DFT results

At the DFT (r2SCAN) level, Al₅GaP₆ [R3] shows a lattice constant a of 6.690 Å and a lattice constant c of 19.06 Å.
At the DFT (r2SCAN) level, niobium on the tantalum site (Nb_Ta) (12-fold site) in B₄Ta₃ [Immm] (1-in-15 replacement) shows a lattice constant a of 3.135 Å, a lattice constant b of 3.287 Å, a lattice constant c of 14.01 Å, a mean distance from the doped site to its 12 nearest neighbours of 2.463 Å and a change in volume per atom of 0.106 %.
According to DFT (r2SCAN), Ge substituting for Al in AgAlSSe [I212121] (1 in 8) has a lattice constant a of 5.770 Å, a lattice constant b of 5.979 Å, a lattice constant c of 10.71 Å, a mean distance from the doped site to its 4 nearest neighbours of 2.467 Å and a change in volume per atom of 1.172 %.
According to DFT (r2SCAN), ScNi2Pt2Au [Imm2] has a lattice constant a of 4.863 Å, a lattice constant b of 5.288 Å, a lattice constant c of 6.972 Å, a density of 13.88 g/cm³, a mean distance to the nearest neighbour of 2.593 Å and a mean distance from Au to its 16 nearest neighbours of 2.981 Å.